Computed values

- BeZnSe2 (space group R-3m): HSE06 (remark: doubtful) calculated lowest direct bandgap 0.594 eV